{"compound": "rhombohedral perovskite LaCuO₃", "system": "S substituting for O, 1 of 24 replaced", "method": "LDA", "density of states within about 0.4 eV of the Fermi energy [states/eV per atom]": 0.270}
{"compound": "Au₇Cu₂ intermetallic", "space_group": "P-62m", "system": "Li substituting for Au (12-fold site), 1 of 21 replaced", "method": "PBEsol", "remark": "doubtful", "density of states within about 0.4 eV of the Fermi energy [states/eV per atom]": 0.307}
{"compound": "La₄InGe (lanthanum indium germanide)", "space_group": "P2₁/m", "system": "Ba substituting for La (next to 2 Ge and 1 In), 1 of 16 replaced", "method": "HSEsol", "density of states within about 0.4 eV of the Fermi energy [states/eV per atom]": 0.823}
{"compound": "Mg₂YPd₅ intermetallic", "space_group": "I4/mmm", "method": "HSE03", "density of states within about 0.4 eV of the Fermi energy [states/eV per atom]": 0.279}
{"compound": "Ti₅In₃ intermetallic", "space_group": "P6₃/mcm", "method": "MS0", "density of states within about 0.4 eV of the Fermi energy [states/eV per atom]": 1.076}
{"compound": "Ag₃In₄Sn intermetallic", "space_group": "P3m1", "system": "Cd substituting for In (next to 3 Ag and 9 In), 1 of 16 replaced", "method": "HSE06", "remark": "doubtful", "density of states within about 0.4 eV of the Fermi energy [states/eV per atom]": 0.321}
{"compound": "RuIrCu₂Al₈ intermetallic", "space_group": "P422", "method": "HSE06", "density of states within about 0.4 eV of the Fermi energy [states/eV per atom]": 0.359}
{"compound": "Nb2AlC MAX phase", "space_group": "P63/mmc", "system": "F substituting for C, 1 in 8", "method": "r2SCAN", "density of states within about 0.4 eV of the Fermi energy [states/eV per atom]": 0.328}